Computed values

Be₂SSe(110) slab (I4̄2d)
functional: r2SCAN+rVV10
specific surface energy: 0.78 J/m^2

AlGe₃Ni₈(001) slab (Pm), without spin polarization
functional: DFT (r2SCAN)
specific surface energy: 1.66 J/m^2

Be₄MgSe₅(120) slab (I4̄)
functional: DFT (r2SCAN)
specific surface energy: 0.51 J/m^2

IrZn₂(001) slab (I4/mmm)
functional: DFT (r2SCAN)
specific surface energy: 0.94 J/m^2

GeInTe₂(101̄4) slab (R3̄m)
functional: r2SCAN+rVV10
specific surface energy: 0.37 J/m^2

Ge₃SeTe₂(101̄3) slab (P3̄m1)
functional: r2SCAN+rVV10
remark: perhaps lowered by a distortion
specific surface energy: 0.35 J/m^2

B₂ReTi₂(111) slab (P4/mbm)
functional: DFT (r2SCAN)
specific surface energy: 3.58 J/m^2

Sc2HOS (P3m1), (01-11) surface
functional: DFT (r2SCAN)
specific surface energy: 0.71 J/m^2

Cu₂O₁₁Ta₄(101̄) slab (Cc)
functional: r2SCAN+U
specific surface energy: 0.75 J/m^2

Ca₂NbO₄(111) slab (Pbam)
functional: DFT (r2SCAN)
specific surface energy: 0.97 J/m^2

As₃Ba₂In₂Pt(202̄1) slab (P6̄m2)
functional: r2SCAN+rVV10
specific surface energy: 0.85 J/m^2

AuBSe₂(120) slab (Pna2₁)
functional: DFT (r2SCAN)
specific surface energy: 0.14 J/m^2

AsBeBiCs₄(102̄) slab (P2₁/m)
functional: r2SCAN+rVV10
specific surface energy: 0.26 J/m^2

AgZn₃(213̄0) slab (P6₃/mmc)
functional: DFT (r2SCAN)
specific surface energy: 0.90 J/m^2

AlBi₄Cs₄Ga(100) slab (P2₁/m)
functional: DFT (r2SCAN)
specific surface energy: 0.17 J/m^2

PF3 (P63mc), (11-21) surface
functional: r2SCAN+rVV10
specific surface energy: 0.11 J/m^2

Cs₄S₂SeTe₃(11̄0) slab (P1)
functional: r2SCAN+rVV10
specific surface energy: 0.26 J/m^2

BeGeP₂(110) slab (Pna2₁)
functional: DFT (r2SCAN)
specific surface energy: 1.00 J/m^2

S₆ScTa₂(101̄2) slab (P3̄1m)
functional: r2SCAN+rVV10
specific surface energy: 0.43 J/m^2

La₅O₂Zn₂(310) slab (Ima2)
functional: r2SCAN+rVV10
specific surface energy: 1.00 J/m^2

B₂F₇NO(111) slab (P1)
functional: r2SCAN+rVV10
remark: may be polar
specific surface energy: 0.29 J/m^2

Be₂ClF₇(001) slab (Ama2)
functional: r2SCAN+rVV10
specific surface energy: 0.46 J/m^2

MgZnSb4 (F222), (131) surface
functional: r2SCAN+rVV10
remark: may be polar
specific surface energy: 0.55 J/m^2

Si4C3 (I213), (111) surface
functional: DFT (r2SCAN)
remark: may be polar
specific surface energy: 2.31 J/m^2